Within HSE06, interstitial H near the interface of Al2SiO5 on GaN(0001) (2.3 Å into the amorphous Al2SiO5 from interface 2, the N face, (000-1), of GaN against Al2SiO5, bonded to 2 O at charge +1, bonded to 1 Al at charge -1) (remark: one site in one model) is found to have a net magnetic moment (spin only) in charge state +1 of 0.00 Bohr magnetons, a nearest-neighbor distance of the H atom, to O, charge state +1 of 1.061 Å and an IAO partial charge on H (charge state +1) of 0.38 e.
Within HSE06, interstitial H near the interface of HfO2 on In-terminated InP(001) (4.5 Å into the InP from interface 2, the lower cation-terminated (001) face of InP against HfO2, bonded to 1 H at charge +1, bonded to 1 In at charge -1) (remark: one site in one model; the defect moves or rebonds away from this site; its depth differs with its charge) is found to have a net magnetic moment (spin only) in charge state +1 of 0.00 Bohr magnetons, a closest-neighbor bond length of the H atom, to another H, charge state +1 of 0.748 Å and an IAO partial charge on H (charge state +1) of 0.00 e.